Calculated properties

compound; case; functional; remark; lower limit of the common logarithm of the W(110)-to-SiO2 uptake-rate ratio at 150 °C; lower limit of the common logarithm of the W(110)-to-SiO2 uptake-rate ratio at 250 °C; lower limit of the common logarithm of the W(110)-to-SiO2 uptake-rate ratio at 350 °C; upper bound of log_10(r_W(110)/r_SiO2), r = uptake rate, at 150 °C; upper bound of log_10(r_W(110)/r_SiO2), r = uptake rate, at 250 °C; upper bound of log_10(r_W(110)/r_SiO2), r = uptake rate, at 350 °C
clean W(110) surface versus an a-SiO2 surface with 4.1 OH groups per nm²; "initial uptake of HfCl4 after the inhibitor 3-hexyne (100 Pa; a full layer wherever it stays), precursor supplied at 10 Pa"; transition-state theory on optB88-vdW//r²SCAN+rVV10 (no better than guessing on published processes); "r2SCAN+rVV10 missed its lab check on sticking probabilities; first steps on ideal surfaces, not a film's selectivity; one patch of a glass that a learned potential made; the limits are for a further step that takes 1 s or no time; the slab has a lower form; this approach missed its lab check on selectivity; uptake on W(110) may be too low"; -28.8; -26.7; -25.2; -19.6; -16.8; -14.9